{"formula": "monoclinic Cu2SiS3", "case": "(13-3) facet", "xc": "r²SCAN+rVV10", "remark": "may be polar", "E_surf [J/m²]": 0.67}